Simulation summary

| formula | space group | theory | formation enthalpy [eV per atom] |
|---|---|---|---|
| scandium disilicate (Sc₂Si₂O₇) | P1̄ | r²SCAN | -3.38 |
| TaCsSBr₄ | C2 | HSE06+D3 | -1.30 |